First-principles data

## MgPbO2 [P4/nmm], +1.6% strain applied along the [001] axis
LAK results
calculated E_gap: 2.20 eV

## CdCrO3 [Pnma]
PBE+U results
calculated band gap on the k-point mesh, which may exceed the true gap (0 if below 0.1 eV): 0.80 eV

## LiAuO [Fddd]
MACE-MPA-0 (machine-learned potential) results
minimum optical phonon frequency ω_min at the Γ point (imaginary modes negative): -144.3 cm-1

## BaHg2Si2Se7 [Pc], +2% biaxial strain in the (001) plane
PBE results
hole effective mass mh* harmonically averaged over directions: 0.958 mₑ

## NiHgF3 [Pm-3m]
LDA results
net magnetization: 0.38 μB per atom

## Zn5S2SeTe2 [I-4m2]
PBE results
polycrystalline shear modulus in the Voigt-Reuss-Hill approximation: 26.08 GPa
VRH Young's modulus: 67.54 GPa
elastic stiffness constant C11: 98.37 GPa
elastic stiffness constant C12: 24.60 GPa
elastic stiffness constant C13: 43.40 GPa

## GeSb2SeTe3, sheet, -1.2% biaxial strain in its plane
RPBE results
remark: doubtful
IP: 4.70 eV

## CuInF4 [C2/m], biaxially strained by -2.4% in the (001) plane, cell otherwise fixed
PBE+D3(BJ) results
remark: doubtful; without LO-TO splitting
ω_max(Γ): 429 cm-1

## TiSiO4 [P-3m1], on the lattice of GeSiO4
SCAN results
electron effective mass: 1.16 mₑ

## NbMoS2Se2 [P-6m2], biaxially strained by +3% in the (0001) plane, cell otherwise fixed
GFN1-xTB (tight binding) results
remark: doubtful: it relaxed to a cell whose proportions differ from the given one's by over 8%
average DOS within approximately ±0.2 eV of the Fermi level: 0.870 states/eV per atom
E_strain: 14.96 meV/atom
half-trace of the in-plane stress tensor (compression negative): 4.186 GPa

## Zn3InPAs2 [P-6m2]
WC results
average DOS within approximately ±0.2 eV of the Fermi level: 0.464 states/eV per atom

## BiCuCoSn [P3m1]
vdW-DF-C09 results
average DOS within approximately ±0.2 eV of the Fermi level: 0.663 states/eV per atom
average Fermi velocity: 4.619 10⁵ m/s

## MgAl2CGe [P3m1], 3 GPa
TPSS results
volume per atom: 15.1 Å^3/atom

## AuZn [Pm-3m], fixed CuZn cell
WC results
average DOS within approximately ±0.2 eV of the Fermi level: 0.205 states/eV per atom
average Fermi velocity: 15.14 10⁵ m/s

## Pb3HfZr2Se9 [P3m1], at 4 GPa
r2SCAN results
volume per atom: 27.9 Å^3/atom

## PtNi6 [C2/m], spins ferromagnetic
PBEsol results
lattice parameter a: 10.74 Å
b-axis lattice constant: 2.554 Å
lattice parameter c: 6.112 Å
crystal density: 11.63 g/cm3
⟨dNN⟩: 2.448 Å
angle β between the conventional lattice vectors a and c: 111.2 deg

## VSnSe4 [P2/m], -1.5% strain applied along the [010] axis
rVV10 results
maximum distance from V to its first-shell neighbors: 2.551 Å
average lateral strain: 0.577 %

## Ge2Pb5C5 [P3m1]
rev-vdW-DF2 results
volume per atom: 18.9 Å^3/atom

## InS [Fm-3m]
PBEsol results
bulk modulus: 66 GPa

## Lu2PCl2Br [P2/m], fixed Sc2PCl2Br cell
PBE+D3(BJ) results
⟨dNN⟩: 2.551 Å
d_avg (Lu site to first-shell neighbours): 2.589 Å

## CoRuNi2Si4 [Pm]
PBE results
volume per atom: 12.5 Å^3/atom

## Ca2WMoO8 [C2], -1% biaxial strain in the (010) plane
PBE results
volume per atom: 14.2 Å^3/atom

## LiNbO3-type MnSnO3, 2.5 GPa
RPBE results
net magnetization: 1.00 μB per atom

## SnGeSi2O8 [Pm], -1.5% biaxial strain in the (100) plane
PBEsol results
volume per atom: 9.2 Å^3/atom

## La2Ni2In [P4/mbm], +4.5% shear strain between [110] and [001]
LAK results
average DOS within approximately ±0.2 eV of the Fermi level: 0.670 states/eV per atom

## NaLiO2 [P3m1]
SevenNet-l3i5 (machine-learned potential) results
minimum optical phonon frequency ω_min at the Γ point (imaginary modes negative): 47.72 cm-1

## rutile MgF2, +1.6% (001) biaxial strain
CHGNet 0.3.0 (machine-learned potential) results
E_strain: 2.517 meV/atom
half-trace of the in-plane stress tensor (compression negative): 2.232 GPa

## L12 Pd3Fe
LDA (VWN) results
average DOS within approximately ±0.2 eV of the Fermi level: 0.964 states/eV per atom
average Fermi velocity: 2.810 10⁵ m/s
spin polarization P close to the Fermi level: -46.34 %
maximum local spin moment: 3.280 μB
experiment: ordered moment 2.86 μB (Cu3Au type, for Fe)

## Hf5Al2C3 [R-3m]
r2SCAN results
volume per atom: 15.8 Å^3/atom

## Ba2FeTaO6 [P4/mmm]
LAK results
remark: not the ground state; doubtful: it includes the strain energy of another functional's geometry
E_f: -2.98 eV per atom

## Mg2Hg2TeSe3 [R3m]
PET-OMat-S (machine-learned potential) results
E_f: -0.63 eV per atom

## MgGe2ZrO5 [P3m1], +0.75% (0001) biaxial strain
optB88-vdW results
remark: doubtful
electron effective mass: 0.79 mₑ